{"compound": "TiGeTe4", "space_group": "Cmc21, orthorhombic", "method": "r2SCAN+rVV10 and r2SCAN", "elastic constant C44 [GPa]": 19.9, "elastic constant C55 [GPa]": 24.2, "elastic constant C66 [GPa]": 13.8}
{"compound": "VAlCa2O5", "space_group": "Cm, monoclinic", "method": "r2SCAN+U and HSE06", "elastic constant C46 [GPa]": 8.9}
{"compound": "In2Te3", "space_group": "Imm2, orthorhombic", "method": "r2SCAN+rVV10 and r2SCAN", "elastic constant C44 [GPa]": 18.5, "elastic constant C55 [GPa]": 19.1, "elastic constant C66 [GPa]": 6.5}
{"compound": "Ag3P11", "space_group": "Cm, monoclinic", "method": "DFT (r2SCAN)", "elastic constant C46 [GPa]": 0.6}
{"compound": "half-Heusler SnPtTi", "method": "DFT (r2SCAN)", "elastic constant C11 [GPa]": 220, "elastic constant C12 [GPa]": 117, "elastic constant C44 [GPa]": 72.4}
{"compound": "GaBi3S6", "space_group": "Cmc21, orthorhombic", "method": "r2SCAN+rVV10 and r2SCAN", "elastic constant C11 [GPa]": 99.1, "elastic constant C12 [GPa]": 32.9, "elastic constant C13 [GPa]": 56.4, "elastic constant C22 [GPa]": 88.5, "elastic constant C23 [GPa]": 44.6, "elastic constant C33 [GPa]": 103}
{"compound": "lacunar spinel Mo4AlS8", "space_group": "F-43m, cubic", "method": "r2SCAN and HSE06", "elastic constant C11 [GPa]": 159, "elastic constant C12 [GPa]": 68.1, "elastic constant C44 [GPa]": 59.1}
{"compound": "K3SbSe4", "space_group": "R3c", "method": "r2SCAN+rVV10 and r2SCAN", "elastic constant C11 [GPa]": 22.2, "elastic constant C12 [GPa]": 13.4, "elastic constant C13 [GPa]": 14.5, "elastic constant C33 [GPa]": 29.2, "elastic constant C44 [GPa]": 10.0, "elastic constant C14 [GPa]": 3.3}
{"compound": "ZrCr2O8", "space_group": "Pmn21, orthorhombic", "method": "DFT (r2SCAN)", "elastic constant C11 [GPa]": 102, "elastic constant C12 [GPa]": 19.2, "elastic constant C13 [GPa]": 28.9, "elastic constant C22 [GPa]": 22.0, "elastic constant C23 [GPa]": 28.7, "elastic constant C33 [GPa]": 55.4}
{"compound": "TaO5P", "space_group": "Cc, monoclinic", "method": "DFT (r2SCAN)", "elastic constant C11 [GPa]": 319, "elastic constant C12 [GPa]": 68.3, "elastic constant C13 [GPa]": 124, "elastic constant C22 [GPa]": 59.3, "elastic constant C23 [GPa]": 18.7, "elastic constant C33 [GPa]": 208}
{"compound": "ordered Mg0.75Zn0.25Te", "space_group": "P-43m, cubic", "method": "r2SCAN+rVV10 and r2SCAN", "elastic constant C11 [GPa]": 54.0, "elastic constant C12 [GPa]": 35.4, "elastic constant C44 [GPa]": 20.9}
{"compound": "MgBaF4", "space_group": "Cmc21, orthorhombic", "method": "DFT (r2SCAN)", "elastic constant C44 [GPa]": 25.1, "elastic constant C55 [GPa]": 56.1, "elastic constant C66 [GPa]": 32.9}
{"compound": "Ag3MoO3F3", "space_group": "R3", "method": "DFT (r2SCAN)", "elastic constant C11 [GPa]": 111, "elastic constant C12 [GPa]": 86.5, "elastic constant C13 [GPa]": 48.8, "elastic constant C33 [GPa]": 52.7, "elastic constant C44 [GPa]": 9.5, "elastic constant C14 [GPa]": -1.7}
{"compound": "Ca3GeSe4", "space_group": "Pmm2", "method": "r2SCAN+rVV10 and r2SCAN", "elastic constant C11 [GPa]": 102, "elastic constant C12 [GPa]": 17.4, "elastic constant C13 [GPa]": 41.9, "elastic constant C22 [GPa]": 125, "elastic constant C23 [GPa]": 15.1, "elastic constant C33 [GPa]": 91.5}
{"compound": "Al4SrS7", "space_group": "Pmn21, orthorhombic", "method": "DFT (r2SCAN)", "elastic constant C44 [GPa]": 14.7, "elastic constant C55 [GPa]": 7.7, "elastic constant C66 [GPa]": 8.5}
{"compound": "Al2MgO4", "space_group": "P3m1, trigonal", "method": "DFT (r2SCAN)", "elastic constant C11 [GPa]": 378, "elastic constant C12 [GPa]": 126, "elastic constant C13 [GPa]": 97.3, "elastic constant C33 [GPa]": 401, "elastic constant C44 [GPa]": 94.1, "elastic constant C14 [GPa]": -42.2}